Calculated properties

HISS gives a substitutional Hf impurity at the Eu site in monoclinic europium orthoniobate (substituted fraction x = 1/4) a net spin moment of the cell of 19 μB and a largest spin moment on one atom of 6.487 μB.
HISS predicts that CoTeO3 (Pnma) (remark: not the ground state) has a calculated band gap of 4.61 eV.